Simulation summary

formula, space group, case, method, remark, result, lab value
Ni₂InSb (nickel indium antimonide), "Pmn2₁, orthorhombic", "(100) slab, film thickness 7.6 Å", DFT-PBE, -, average DOS within approximately ±0.2 eV of the Fermi level 0.490 states/eV per atom, -
defect chalcopyrite ZnGa2S4, I-4, "neutral Zn vacancy, 35-atom cell", LAK, -, theoretical width of the largest electronic gap close to EF 3.101 eV; theoretical gap between the highest occupied and lowest unoccupied levels 0.000 eV, -
Pb5S4Te, I4/m, -, DFT-PBEsol, -, lattice parameter along the a axis 9.491 Å; cell length c 6.043 Å, -
CdAs (cadmium arsenide), "Pbca, orthorhombic", "(010) slab, film thickness 11.7 Å", DFT-PBEsol, -, theoretical electronic band gap 0.4 eV, -
CsRbSnBr₃I₃, "C2, monoclinic", -, PBEsol+D3(BJ), doubtful: it includes the strain energy of another functional's geometry, E_form -1.4 eV atom⁻¹, -
indium(II) sulfide, -, "Ge_In in a sheet, with 5.56% germanium", DFT-PBEsol, "doubtful: the moment doesn't fit the electron count, so bands are partly filled on this k-mesh", cell spin magnetic moment 0.500 μ_B; largest local spin magnetic moment μ_spin 0.058 μ_B, -
ordered SnS₀.₅Se₀.₅, "R3̄m, rhombohedral", "(112̄0) slab, film thickness 8.4 Å", DFT-PBE, -, mean NN distance 2.697 Å; extent of the slab's atomic coordinates along the surface normal 6.608 Å; shortest interatomic distance 2.655 Å, -
elemental manganese, "Fm3̄m, cubic", -, DFT-PBE, doubtful, lattice parameter along the a axis 3.503 Å; mass per unit volume 8.486 g/cc; mean NN distance 2.477 Å; shortest interatomic distance 2.477 Å, Mn (I-43m): density 7.42 g/cm³ (from specific gravity)
HgInAlO₄ (mercury indium aluminum oxide), "R3m, rhombohedral", "(112̄0) slab, film thickness 5.0 Å", DFT-PBE, -, theoretical direct band gap 1.700 eV, -
ordered Sc₀.₈In₀.₂N, "C2/m, monoclinic", "(110) slab, film thickness 12.1 Å", HSEsol, -, ionization energy 4.5 eV, -
Ru4Co3, R-3m, "(11-20) surface, 5.2 Å film", SevenNet-l3i5 (machine-learned potential), -, surface energy γ 3.2 J m⁻², -
NiAl, -, "(110) film, about 12 Å thick, with Fe for the outermost Al", vdW-DF, -, net spin moment 0.6 μ_B/atom, -
rock-salt caesium iodide, -, -, PBE+D4, -, modulus of rigidity (Hill average) 4.17 GPa; E_Hill 10.93 GPa; elastic stiffness coefficient c11 24.55 GPa; elastic stiffness coefficient c12 2.12 GPa; elastic stiffness coefficient c44 1.83 GPa; ν_VRH 0.310, "CsI (CsCl type, Pm-3m): shear modulus 7.3 GPa; CsI (Pm-3m): Young's modulus 18 GPa; CsI (cubic, Pm-3m): Poisson's ratio 0.27 (293 K, polycrystal average from single-crystal data)"
alpha-gallium sesquioxide, "R3̄c, rhombohedral", "(0001) slab, film thickness 6.8 Å", DFT-PBE, -, mean NN distance 1.887 Å; extent of the slab's atomic coordinates along the surface normal 4.560 Å; shortest interatomic distance 1.798 Å, -
ordered CsMgCl₁.₅I₁.₅, "Pm, monoclinic", -, DFT-PBEsol, -, average volume per atom 35 A^3/atom, -
intermetallic AgAl, "P6̄m2, hexagonal", "(112̄0) slab, film thickness 4.5 Å", DFT (LDA), doubtful: it includes the strain energy of another functional's geometry, surface energy γ 1.3 J m⁻², -
NaLiMnTa₃O₈, "R3m, rhombohedral", -, DFT-PBEsol, -, average volume per atom 12 A^3/atom, -
Ti₆SeS₅, "P6̄m2, hexagonal", -, DFT-PBE, "doubtful: the average over energy may be far from the value at the Fermi level itself, and can even change the other way", average DOS within approximately ±0.4 eV of the Fermi level 0.632 states/eV per atom, -
YB2C2, P4/mbm, "Sc substituting for Y, 1 in 8", DFT-PBE, -, average DOS within approximately ±0.4 eV of the Fermi level 0.176 states/eV per atom, -
ordered Pt₃Si₁.₅Ge₀.₅, "C2/m, monoclinic", -, DFT (r2SCAN), -, average DOS within approximately ±0.4 eV of the Fermi level 0.326 states/eV per atom, -
ordered Ta₀.₅Nb₀.₅As₀.₅P₀.₅, "Imm2, orthorhombic", "(010) slab, film thickness 5.1 Å", optB88-vdW, doubtful: it includes the strain energy of another functional's geometry, surface energy γ 2.7 J m⁻², -
WMoSi4, C2/m, "(100) surface, 3.9 Å film", DFT-PBEsol, -, surface energy γ 2.6 J m⁻², -
intermetallic Ru₃Ga, "P6₃/mmc, hexagonal", "(0001) slab, film thickness 6.5 Å", DFT-PBE, -, E_vac − EF 4.7 eV, -
delafossite CuYO₂, "R3̄m, rhombohedral", "(112̄0) slab, film thickness 3.5 Å", DFT-PBEsol, -, electron affinity χ 2.3 eV, -
ZrSn₂S₅Se, "P3m1, trigonal", "As_S (site 2 of 5), with 20% arsenic", PBE+D3(BJ), -, lattice parameter along the a axis 3.647 Å; cell length c 17.97 Å; average nearest-neighbor distance at the 3-coordinate dopant site 2.824 Å; volume change per atom 0.844 %, -
lautite (CuAsS), -, "(100) slab, film thickness 17.1 Å", DFT-PBE, -, surface energy γ 0.3 J m⁻², -
rhombohedral germanium(II) selenide, "R3m, rhombohedral", "Cuᵢ⁰, simulation box of 32 atoms", DFT (LDA), -, theoretical gap between the highest occupied and lowest unoccupied levels 0.000 eV, -
intermetallic LiLaBi₂, "P4/nmm, tetragonal", "(100) slab, film thickness 9.1 Å", DFT-PBEsol, -, average DOS within approximately ±0.2 eV of the Fermi level 0.446 states/eV per atom, -
Al3As2P, Cmc21, -, SevenNet-l3i5 (machine-learned potential), -, E_form -0.5 eV atom⁻¹, -
Si2CGe, R3m, "(11-20) surface, 8.5 Å film", DFT-PBEsol, -, mean NN distance 2.065 Å; extent of the slab's atomic coordinates along the surface normal 8.610 Å; shortest interatomic distance 1.783 Å, -
Ir2ZnSi2, P-3m1, "Ge substituting for Si, 16.7% Ge", DFT-PBE, -, average DOS within approximately ±0.4 eV of the Fermi level 0.317 states/eV per atom, -
In5GaAs5Sb, P3m1, "neutral Ga vacancy, 48-atom cell", PBE+D3(BJ), doubtful, cell spin magnetic moment 0.961 μ_B, -